| compound | theory | remark | formation energy taking CH4(g), H2O(g) and H2(g) as reference states [eV] |
|---|---|---|---|
| CHCO_ads on ruthenium (10-11) | RPBE//rev-vdW-DF2 | the same calculation in rev-vdW-DF2 missed its lab check | 2.85 |